DFT results

SnGe8Si3 (space group Pm), neutral Si-on-Ge antisite (site 8 of 8), 24-atom cell, from the pure elements
functional: AM05
remark: doubtful: it includes the strain energy of another functional's geometry
formation energy: 0.0 eV

BaCuCoF6 (space group #5), (100) facet, 11.2 Å thick
functional: DFT-PBEsol
CBM depth below vacuum: 5.4 eV

CdSn3Zn2O6 (space group #8), neutral Zn antisite on the Sn site (Zn_Sn) (site 3 of 3), 24-atom host supercell
functional: DFT (LDA)
theoretical largest Eg near the Fermi energy: 0.855 eV
theoretical HOMO-LUMO gap: 0.855 eV

LiSr4Fe3O12 (space group #229), neutral vacant Fe site (Va_Fe), 40-atom host supercell
functional: DFT-HSE06
M_tot per cell: 19.02 Bohr magnetons
highest spin moment of any atom: 3.003 Bohr magnetons

hexagonal Gd2O3 (space group P-3m1), (11-20) surface, 5.6 Å film
functional: HISS
theoretical Eg: 3.6 eV
expt.: bulk Gd2O3 (bixbyite, Ia-3): band gap 5.3 eV

TeAsCl (space group P63mc)
functional: PET-OMat-S+D3(BJ) (machine-learned potential)
elastic stiffness coefficient c44: 13.61 GPa
Poisson's ratio (Voigt–Reuss–Hill average): 0.241

ZrNi2Ga, thin (110)-oriented layer, ~8 Å thick, outermost Ga replaced by In
functional: AM05
DOS within ~0.2 eV of EF: 0.649 states/eV per atom

NiCu7Zn4 (space group #2), neutral vacant Zn site (Va_Zn) (site 2 of 2), 24-atom host supercell
functional: DFT-HSE06
DOS within ~0.4 eV of EF: 0.253 states/eV per atom